compound & space group & system & method & remark & result \\
\hline
HCl + GeH$_{3}$(OH) → H$_{2}$O + GeH$_{3}$Cl (in water) & - & undissociated molecules at 1 mol/L in pure water, no explicit solvent & r2SCAN-D4/SMD//B3LYP-D4 & checked against only a few measurements & Gibbs free energy of reaction at 25 °C -48.7 kJ/mol \\
α-Al$_{2}$O$_{3}$ & - & C$_{\mathrm{i}}$, charge +3, spin 1/2, about C1 symmetry, nucleus: O with 1 C at 1.38 Å and 3 Al at 1.98 to 2.17 Å, 1.38 Å from the atom with the most spin & r2SCAN on HSE06 geometries & a lower, rearranged state exists & oxygen-17 quadrupole coupling constant (QCC) -7.90 MHz; integrated spin magnetization in the atom's Voronoi volume 0.059 electrons \\
step with initial state CO* and final state C* + O* on Ru (0001) & - & - & r2SCAN+rVV10//rev-vdW-DF2 & the same calculation in rev-vdW-DF2 missed its lab check & activation energy from the adsorbed reactant 2.07 eV; transition-state level on the energy profile, with the gas-phase reactant as zero -0.15 eV \\
aqueous cleavage of the Si-N bond of Si(OSi(OH)3)(OH)2-NHSiH3 (a cluster model of nitride with silica on it) by OH⁻ & - & 3 further explicit waters, etchant at 1 mol/L, associative path & LC-ωPBE-D3(BJ)/SMD//B3LYP-D4 & this method missed its lab check & G(reactant complex) − G(separated reactants) at 25 °C -23.0 kJ/mol; Gibbs energy of activation for TS1 measured from the separated reactants (Si-O formation and H transfer, 25 °C) 27.9 kJ/mol; free energy of intermediate 1 (adduct) at 25 °C with respect to the separated reactants 5.3 kJ/mol; ΔG of TS2 vs. separated reactants (H transfer, 25 °C) 36.3 kJ/mol; Gibbs energy ΔG of the 2nd intermediate (addition complex) relative to the infinitely separated reactants at 25 °C 6.3 kJ/mol; product-complex free energy at 25 °C, referenced to the free reactants -44.7 kJ/mol \\
low-density amorphous InGaZnO$_{4}$ (5.24 g/cm³) & - & O atom (bonded to 1 In, 1 Ga and 1 Zn; 3.20 Å from the defect) at interstitial H (charge -1; as H on metal; nearest metals Ga at 1.6 Å, In at 2.7 Å, Ga at 2.7 Å, Ga at 2.9 Å and Zn at 2.9 Å) & LAK on r2SCAN geometries & such values missed their lab check; a learned potential made the glass; usually not the lowest form at this charge & ¹⁷O quadrupolar coupling constant C_Q 5.18 MHz \\
non-crystalline In–Ga–Zn oxide with [In]:[Ga]:[Zn] = 1:1:4 & - & O atom (bonded to 4 Zn; 3.55 Å from the defect) at an O vacancy (charge +2; the missing O was bonded to 2 Ga and 1 Zn; nearest metals Zn at 2.6 Å, Ga at 3.0 Å, Zn at 3.1 Å, Ga at 3.1 Å and In at 3.1 Å) & LAK on r2SCAN geometries & such values missed their lab check; a learned potential made the glass; includes a lasting rearrangement of the glass & ¹⁷O quadrupolar coupling constant C_Q -2.09 MHz \\
the reaction Rh(acac)2* → Rh(CH3C(O)CHC(CH2)O)(acac)* + H* on Rh(111) & - & acac: acetylacetonate & r2SCAN+rVV10//rev-vdW-DF2 & the same calculation in rev-vdW-DF2 missed its lab check; the slab's lower magnetic state isn't used & activation energy from the adsorbed reactant 0.39 eV \\
BuPO3H2 adsorbed on amorphous Si2N2O with 1.7 NH2, 3.4 OH and 3.4 NH per nm² & - & coverage 0.85 per nm², intact & r2SCAN+rVV10 & one small patch, and a learned potential made the glass; the surface is metastable, as it has a lower form & slab deformation energy 0.31 eV; deformation energy of the adsorbate 0.17 eV; interaction energy between the deformed adsorbate and the deformed surface -2.09 eV; nonlocal dispersion contribution to the adsorption energy -0.30 eV \\
substrate-free brookite-type TiO$_{2}$ film ((111) orientation, 3 cation layers) & - & indexed on a 9.2 × 5.4 × 5.1 Å cell, bare & one-shot HSE06 on r2SCAN+rVV10 orbitals and geometries & not checked against measurements; one-shot gaps come out too wide in this compound; the k-mesh can miss a band edge & depth of the conduction band minimum below the vacuum level, averaged over both faces 3.77 eV; calculated E$_{g}$ (counting any surface states) 4.5 eV \\
V_O defect in amorphous In-Ga-Zn oxide, In/Ga/Zn = 2/1/3 & - & mean over samples & DD-PBE0 + transition-state theory with r2SCAN prefactors & a learned potential made the glass; not checked against measurements & base-10 logarithm of the defect diffusivity in cm²/s at 100 °C in the +2 charge state -20.2; base-10 logarithm of the defect diffusivity in cm²/s at 200 °C in the +2 charge state -16.2; base-10 logarithm of the defect diffusivity in cm²/s at 300 °C in the +2 charge state -13.6; base-10 logarithm of the defect diffusivity in cm²/s at 400 °C in the +2 charge state -11.8 \\
bare InP(001)(2×4) mixed-dimer surface & - & reaction H2S(g) → SH* + H* (dissociative adsorption; SH goes to the In atom and H to the P atom) at the two atoms of one dimer (bare In and bare P), 2.77 nm² cell & rev-vdW-DF2//r2SCAN+rVV10 & r2SCAN+rVV10 missed its lab check on barriers & activation barrier relative to the adsorbed state 0.33 eV; transition state energy with respect to the isolated reactants -0.13 eV; energy barrier of the reverse step 0.85 eV \\
the reaction Ni(Me-amd)2(g) + 2 SiH4(g) → NiSi2(s) + 2 CH3NC(CH3)NCH2(g) + 5 H2(g) & - & Me-amd: N,N'-dimethylacetamidinate & r2SCAN+rVV10//rev-vdW-DF2 & this method missed its lab check, putting depositions too far uphill & E$_{elec}$(products) − E$_{elec}$(reactants) 0.71 eV; reaction free energy at 200 °C with each gas at 1 bar -2.04 eV; reaction free energy at 300 °C with each gas at 1 bar -2.53 eV; reaction free energy at 400 °C with each gas at 1 bar -3.02 eV \\
ScAl7N8 & Cm & Cr on Al's site, an ordered alloy, on the 2a site with 4 N neighbours at a mean 1.91 Å & r2SCAN with HSE06 band edges & the carriers may be the host's own; a charge may not be stable; this method missed its lab check & max. stable charge state q 3 e \\
non-crystalline In–Ga–Zn oxide with [In]:[Ga]:[Zn] = 2:2:1 & - & O atom (bonded to 2 In and 1 Ga; 3.36 Å from the defect) at interstitial H (charge -1; as H on metal; nearest metals In at 2.0 Å, Ga at 2.1 Å, In at 2.2 Å, Ga at 2.6 Å and Ga at 3.0 Å) & HSE06 on r2SCAN geometries & such values missed their lab check; a learned potential made the glass; usually not the lowest form at this charge & ¹⁷O quadrupolar coupling constant C_Q 4.68 MHz \\
N at the Rh/β-Si$_{3}$N$_{4}$ coincidence phase boundary, (111) plane of Rh against (0001) plane of β-Si$_{3}$N$_{4}$ & - & one solute atom per 1.56 nm², matched at 25:3 surface cells, rotated by 30°, Si3N4 strained by 2% and 2% & DFT-r2SCAN & not checked against measurements; an idealized interface, with no sites tried inside the Si3N4 & E$_{seg}$ at the most stable segregation site, relative to an interstitial site in bulk Rh (negative if bound) -1.44 eV \\
cubic TiSrO$_{3}$ & Pm$\bar{3}$m & Li$_{\mathrm{Sr}}$, with the pure elements as reservoirs & DFT-HSE06 & not checked against measurements & defect formation energy with E$_{F}$ halfway between the VBM and CBM 3.84 eV; favoured charge state with the Fermi energy at the middle of the band gap -1 e; formation energy E$_{f}$ of the defect with charge +1 for a Fermi level at the top of the valence band 4.13 eV; formation energy E$_{f}$ of the defect with charge -1 for a Fermi level at the top of the valence band 5.50 eV \\
x = 1.75 composition of a-SiOₓ modeled by Si$_{40}$O$_{70}$ & - & reaction Si-O + NH3 → Si-NH2 + H-O of one molecule with one Si-O bond, at one 1.63 Å bond picked for a low transition state, with the attacked Si bonded to 4 O, and the leaving O to 2 Si at an angle of 137° to the bond & transition-state theory on r2SCAN+rVV10 & not checked against measurements; the glass is a bond-switching model; no tunnelling or back reaction & log10 of the frequency factor in s⁻¹ at 900 °C, zero-point term included 13.5 \\
NH$_{2}$/NH-terminated amorphous Si$_{3}$N$_{4}$ (4.3 NH$_{2}$/nm², 4.3 NH/nm²) & - & (cyclopentadienyl)tris(dimethylamido)hafnium adsorbed on a full inhibitor layer of butanal (bound by butanal → C4H8O*; 0.9 per nm²), 1.16 nm² cell & optB88-vdW//r2SCAN+rVV10 & not checked against measurements; one patch of a glass that a learned potential made; the slab has a lower form & molecular adsorption energy (negative if bound) -1.39 eV \\
Mo(C$_{6}$H$_{6}$)$_{2}$ (g) + 6 HCHO (g) = Mo (s) + 6 C$_{2}$H$_{2}$ (g) + 6 CO (g) + 6 H$_{2}$ (g) & - & - & RPBE//rev-vdW-DF2 & this method missed its lab check, putting depositions too far uphill & E$_{elec}$(products) − E$_{elec}$(reactants) 13.46 eV; reaction free energy at 200 °C with each gas at 1 bar 4.06 eV; reaction free energy at 300 °C with each gas at 1 bar 2.42 eV; reaction free energy at 400 °C with each gas at 1 bar 0.76 eV \\
aqueous Si(OH)$_{2}$O(SiH$_{2}$O)$_{2}$ + HF ring-opening reaction (Si–O scission at Si(OH)$_{2}$-O, cluster model of strained SiO$_{2}$) & - & 3 further explicit waters, etchant at 1 mol/L, associative path & PBE0-D3(BJ)/SMD//B3LYP-D4 & this method missed its lab check & G(reactant complex) − G(separated reactants) at 25 °C 14.7 kJ/mol; G$_{rel}$ of the 1st TS (Si–F formation with 2-fold H transfer, 25 °C, separated reactants as reference) 52.9 kJ/mol; relative Gibbs energy of the intermediate adduct (25 °C, separated reactants taken as zero) 46.2 kJ/mol; product-complex free energy at 25 °C, referenced to the free reactants -3.9 kJ/mol \\
asymmetric 27.8° grain boundary (2 -8 7)/(-10 4 1) (Σ13) in L12 Al3Sc & - & - & DFT-PBEsol & not checked against measurements & γ$_{GB}$ 1.02 J/m^2 \\
monoclinic ZrO2 & P21/c & C on O's site, charge -1, spin 1/2, on the O site with 4 Zr at a mean 2.21 Å, about C1 symmetry, nucleus: C with 4 Zr at 2.17 to 2.28 Å, part of the defect and with the most spin & r2SCAN on HSE06 geometries & this charge is never the stable one & integrated spin magnetization in the atom's Voronoi volume 0.683 electrons \\
zinc-blende GaAs & F-43m & C on As's site next to a vacancy of As, in its lowest form at each charge & DFT-r2SCAN & - & transition level (0/+2) above E$_{v}$ 0.02 eV; pressure coefficient of the energy separation from the VBM up to the (+2/0) level -93 meV/GPa; ∂(E$_{CBM}$ − ε(+2/0))/∂P 203 meV/GPa \\
[Mn(C$_{6}$H$_{4}$O$_{2}$)(H$_{2}$O)$_{4}$] dissolved in water & - & octahedral, sextet, ligand bound by 2 phenolic O; ligand, in any protonation state: catecholate & B3LYP-D4/C-PCM with no outer waters & - & shortest bond length from Mn to the ligand's phenolic O 2.087 Å; longest bond length from Mn to the ligand's phenolic O 2.094 Å; shortest manganese–water bond length 2.263 Å; longest Mn–O(H2O) bond 2.304 Å \\